With r²SCAN, we obtain for an extra Sr atom in amorphous AlN (charge +2, mean over cells) (remark: a learned potential made the glass) a QTAIM charge of Sr at the transition state of migration of 1.40 e, a total spin magnetic moment at the top of the migration barrier of 0.0 μ_B, a minimum Sr–neighbour separation at the saddle point of the migration path of 2.34 Å and an elastic strain energy of the glass network at the migration transition state of 5.96 eV.